the reaction CH2C(O)CHC(CH)O* + O* → CH2C(O)CHC(C)O* + OH* on Mo(321) by harmonic transition-state theory on optB88-vdW//rev-vdW-DF2 (remark: the same calculation in rev-vdW-DF2 missed its lab check on barriers) => base-10 logarithm of the per-site forward rate constant in s⁻¹ at 200 °C and unit coverages 1.2, base-10 logarithm of the per-site forward rate constant in s⁻¹ at 300 °C and unit coverages 3.3, base-10 logarithm of the per-site forward rate constant in s⁻¹ at 400 °C and unit coverages 4.8, log10(k_rev/s⁻¹) at 300 °C, per site at unit coverages 4.4
the reaction H2* + O* → OH* + H* on Ru(0001) by harmonic transition-state theory on r²SCAN+rVV10//rev-vdW-DF2 (remark: the same calculation in rev-vdW-DF2 missed its lab check on barriers) => base-10 logarithm of the per-site forward rate constant in s⁻¹ at 200 °C and unit coverages -0.6, base-10 logarithm of the per-site forward rate constant in s⁻¹ at 300 °C and unit coverages 1.7, base-10 logarithm of the per-site forward rate constant in s⁻¹ at 400 °C and unit coverages 3.3, log10(k_rev/s⁻¹) at 300 °C, per site at unit coverages 3.1